DFT results

Compound  Space group  Functional  Result
monoclinic K₃BiPu₂O₉  C2, No. 5  r2SCAN+U  calculated band gap 1.31 eV
RbSrErBr6  P-31c  r2SCAN+rVV10 shifted to the HSE06 gap  refractive index at long wavelengths 1.71; electronic permittivity 2.92; refractive index at 589 nm 1.74; birefringence at long wavelengths 0.012; birefringence at 589 nm 0.012; Abbe number 33
orthorhombic C₁₂H₁₄Cl₂N₂  Pnnm, No. 58  r2SCAN+rVV10  volume 9.8 Å³/atom
hexagonal Sc₃CuAu₂In₃  P-62m, No. 189  r2SCAN  resistivity times mean free path along worst axis 199 ×10⁻¹⁶ Ω m²